Computed values

## tungsten replacing one host atom in the outermost plane of the copper (111) surface
r²SCAN+rVV10 on rescaled rev-vdW-DF2 geometries results
remark: the same calculation in rev-vdW-DF2 missed its lab check on pure metals
substitution energy of W for Cu relative to bulk W and bulk Cu: 2.89 eV
segregation energy relative to the equivalent site 4.1 Å below the surface (negative if this site is favored): 0.53 eV

## gaseous PbMe, name: methyllead
ωB97M-V without VV10//ωB97X-D3(BJ) results
remark: not checked against measurements
mean static electronic polarisability: 10.4 Å³

## In-Zn-O in the amorphous phase (In:Zn at. ratio 1:2), Zn atom (bonded to 3 O; 3.28 Å from the defect) at interstitial H (charge +1; as a hydroxyl; nearest metals Zn at 2.3 Å, In at 2.6 Å, In at 2.8 Å, In at 2.9 Å and Zn at 3.2 Å)
HSE06 on r²SCAN geometries results
remark: such values missed their lab check; a learned potential made the glass
zinc-67 quadrupolar coupling C_Q: 55.1 MHz

## TiSi2 in Fddd, orthorhombic, unsupported (001) film with a thickness of 1.07 nm, made, a < b < c setting, 5 atomic layers thick, ordered H adlayer on the top surface at 5.1 atoms/nm², T = 300 K, transport along [1-10]
r2SCAN results
remark: not checked against measurements
width-normalized ballistic conductance: 4.43 G₀/nm
Sharvin conductance per unit cross section G_Sh/A: 0.322 ×10¹⁵ S/m²
ballistic conductance per unit area relative to bulk: 0.518
conductivity normalised by its bulk value at the same constant τ: 0.282

## baddeleyite-type HfO2, (H(i)–F(O)) defect complex, O site surrounded by 3 Hf atoms averaging 2.08 Å away, m_tot(q = +1) = 1 μB, m_tot(q = 0) = 0 μB, q = 0 not in its ground-state configuration
HSE06 results
remark: one charge is never the lowest (negative U)
total mass-weighted distortion ΔQ (+1/0): 2.17 amu^½ Å
maximum atomic displacement between charge states +1 and 0: 0.12 Å

## gas-phase dissociative attachment (e + Pb(OH)3 → OH⁻ + Pb(OH)2)
r²SCAN-D4//ωB97X-D3(BJ) results
remark: not checked against measurements
thermochemical threshold at 0 K: -0.53 eV

## amorphous-phase InGaZnO4, Zn atom (bonded to 5 O; 3.64 Å from the defect) at an O vacancy holding two H (charge 0; as two H on metals; the missing O was bonded to 3 In and 1 Zn; nearest metals In at 2.1 Å, In at 2.3 Å, Zn at 2.3 Å, In at 2.4 Å and Zn at 2.9 Å)
LAK on r²SCAN geometries results
remark: such values missed their lab check; a learned potential made the glass; includes a lasting rearrangement of the glass
zinc-67 quadrupolar coupling C_Q: 30.2 MHz

## tetragonal (P42/nmc) Hf0.5Zr0.5O2 with uncompensated vacancies on 1.56% of the O sites, stress-free, one quasi-random Hf16Zr16O63 cell
HSE06 on r²SCAN+rVV10 geometries results
remark: not checked against measurements
calculated electronic band gap (counting any defect levels): 2.28 eV

## gas-phase reaction Y(thd)3 → Y(thd)2 + thd, thd: 2,2,6,6-tetramethyl-3,5-heptanedionato
a collision-limit estimate on ωB97M-V//PBE0-D3(BJ) results
remark: not checked against measurements; the functionals disagree widely; the program warned about an electronic state
log10 of an upper bound on the high-pressure rate constant in s⁻¹ at 200 °C: -41.3
log10 of an upper bound on the high-pressure rate constant in s⁻¹ at 300 °C: -30.4
log10 of an upper bound on the high-pressure rate constant in s⁻¹ at 400 °C: -22.7

## [W(OH)4(H2O)2] (solvent: water), oct., spin mult. 3
B3LYP-D4/C-PCM with 12 explicit outer waters results
average tungsten–hydroxide bond distance: 2.005 Å
average W–OH₂ bond length: 2.223 Å
average number of HBs donated to the outer solvating waters: 7.3
average number of hydrogen bonds accepted from outer-sphere water molecules: 6

## Ga/Nb co-doped tetragonal HfO2 (P42/nmc) with 12.5% Ga and 12.5% Nb on the cation sites, fully relaxed, single Hf24Ga4Nb4O64 SQS
r²SCAN+rVV10 results
remark: the tetragonal cell is distorted, and is tetragonal only on average
CN_eff(O): 2.9
mean bond length at O sites: 2.067 Å

## reaction Hacac* → acac* + H* on Al-terminated RuAl(100), Hacac: acetylacetone (enol), acac: acetylacetonate
harmonic transition-state theory on r²SCAN+rVV10//rev-vdW-DF2 results
remark: the same calculation in rev-vdW-DF2 missed its lab check on barriers
decadic logarithm of the forward rate coefficient in s⁻¹ at 200 °C: 1.6
decadic logarithm of the forward rate coefficient in s⁻¹ at 300 °C: 3.6
decadic logarithm of the forward rate coefficient in s⁻¹ at 400 °C: 5.0
log10(k_rev/s⁻¹) at 300 °C, per site at unit coverages: 3.7
log₁₀ of the surface reaction probability per collision from the gas phase at 300 °C: 0.0

## the reaction CCO* → CO* + C* on Co(0001)
harmonic transition-state theory on r²SCAN+rVV10//rev-vdW-DF2 results
remark: the same calculation in rev-vdW-DF2 missed its lab check on barriers
decadic logarithm of the forward rate coefficient in s⁻¹ at 200 °C: 1.9
decadic logarithm of the forward rate coefficient in s⁻¹ at 300 °C: 3.8
decadic logarithm of the forward rate coefficient in s⁻¹ at 400 °C: 5.1
log10(k_rev/s⁻¹) at 300 °C, per site at unit coverages: 7.0

## the gas-phase dissociative ionization e⁻ + TaOF2 → TaF2 + O⁺ + 2 e⁻
r²SCAN-D4//ωB97X-D3(BJ) results
remark: not checked against measurements; a ground state's spin is unsure
thermochemical threshold at 0 K: 21.82 eV

## NH2/OH/NH-terminated amorphous Si2N2O (1.7, 3.4 and 3.4 groups/nm², respectively), reaction N-H* + RuO4 → N-RuO3(OH)*, 10 Pa gas pressure, 1.18 nm² cell
transition-state theory on r²SCAN+rVV10 results
remark: this method missed its lab check on sticking probabilities; an electron probably moves on adsorption; its edge-sharing tetrahedra may be unusually reactive; one patch of a glass that a learned potential made; the product can fall back, so it assumes a further step that takes 1 s; the slab has a lower form; with estimated vibrations
log₁₀ of the net reaction rate per surface site (s⁻¹) at 150 °C, side reactions ignored: -17.6
log₁₀ of the net reaction rate per surface site (s⁻¹) at 250 °C, side reactions ignored: -16.8
log₁₀ of the net reaction rate per surface site (s⁻¹) at 350 °C, side reactions ignored: -16.2
log₁₀ of the net reaction rate per surface site (s⁻¹) at 450 °C, side reactions ignored: -15.7

## Cl2 on the bare MgO(100) surface, molecular adsorbate, areal density 0.71 nm⁻²
r²SCAN+rVV10 results
surface distortion energy: 0.08 eV
adsorbate preparation energy: 0.18 eV
adsorbate-slab interaction energy, excluding deformation energies: -1.01 eV
non-local van der Waals contribution to the adsorption energy: -0.14 eV
adsorption ΔZPE: 0.02 eV
harmonic wavenumber of the highest-frequency adsorbate mode: 372 cm-1

## gas-phase ion-pair formation e⁻ + AlH2(iPr) → AlH(iPr)⁺ + H⁻ + e⁻
ωB97M-V//ωB97X-D3(BJ) results
remark: not checked against measurements
thermochemical threshold at 0 K: 9.17 eV

## hydrogenated amorphous SiC with 42 atomic percent hydrogen (simulated as Si40C44H60), reaction Si-H + HF → Si-F + H2 of one molecule with one Si-H bond, typical-bond average, N = 3
r²SCAN on r²SCAN+rVV10 geometries results
remark: barely checked against measurements; the glass is a bond-switching model; probably about 0.2 eV too low, to judge by coupled cluster on molecules
E_TS (vs. free gas + empty glass): 1.48 eV
transition-state energy above the molecule's lowest state beside the bond: 1.72 eV

## wurtzite CdS in P6_3mc, hexagonal, W(Cd) defect
DD-RSH-CAM results
d_min(W–S), q = +4: 2.20 Å
magnitude of the W displacement from its lattice site for defect charge +4: 0.02 Å
d_min(W–S), q = +3: 2.24 Å
magnitude of the W displacement from its lattice site for defect charge +3: 0.02 Å
d_min(W–S), q = +2: 2.32 Å
magnitude of the W displacement from its lattice site for defect charge +2: 0.02 Å

## HexSH adsorbed on hydroxylated α-Al2O3(0001), with 15.3 bridging OH per nm², coverage 0.73 per nm², intact
ωB97M-V//r²SCAN+rVV10 results
remark: not checked against measurements
ΔE_ads (negative means binding): -0.84 eV

## restructured amorphous Si3N4 surface bearing NH2 and NH following uptake of 5.2 HF per nm², reaction HF(g) → HF(surface, split or whole), 1.16 nm^2 surface supercell
rev-vdW-DF2//r²SCAN+rVV10 results
remark: not checked against measurements; a rebuilt layer, which a real surface needn't reach; its edge-sharing tetrahedra may be unusually reactive; one patch of a glass that a learned potential made
coverage-averaged reaction energy, 0 → this coverage: -1.85 eV
mean energy of reaction for raising the coverage from 3.4 per nm² to this value: -1.55 eV

## tetragonal (P42/nmc) ZrO2 with Ca on 3.12% of the cation sites and compensating vacancies on 1.56% of the O sites, clamped to the polar phase's (001) plane at -1% biaxial strain, in its own lowest orientation, one quasi-random Zr31CaO63 cell
HSE06 on r²SCAN+rVV10 geometries results
remark: not checked against measurements
calculated electronic band gap (counting any defect levels): 5.50 eV

## yttrium on the nitrogen site in freestanding monolayer h-BN
HSE06 results
remark: such values missed their lab check
(2+/1+) thermodynamic transition level above the valence band edge: -0.45 eV
defect level ε(+2/+1) with respect to the vacuum level: -7.02 eV

## reaction Ni(Cp)* + H* → Ni* + CpH* on Si-terminated NiSi2(111)
RPBE//rev-vdW-DF2 results
remark: this method puts whole depositions too far uphill
ΔE_rxn (species adsorbed separately): -0.07 eV